Formula	System	Theory	Remark	Energy of the transition state relative to the gas-phase reactant [eV]
HCOOH(ads) → HCOO(ads) + H(ads) on Mo(110) at a PhEt precoverage of 1.7 nm⁻²	1.75 nm² cell, PhEt: ethylbenzene	optB88-vdW//rev-vdW-DF2	the same calculation in rev-vdW-DF2 missed its lab check on clean surfaces' barriers; the search may have missed a lower arrangement of the layer; any barrier to entering the layer is left out	-1.11
N2H4(ads) → 2 NH2(ads) on Ru(0001) with 11.8 preadsorbed O atoms per nm²	1.02 nm² cell	RPBE//rev-vdW-DF2	the layer rearranges into a higher form than its reference, and a lower one may exist; any barrier to entering the layer is left out	0.63